Calculated properties

orthorhombic CdAlSbS (Pca2₁, orthorhombic), carriers: holes | HSE06 with spin-orbit coupling where it matters, averaged at 300 K, over all directions | direction-averaged hole mass from HSE06 0.56 mₑ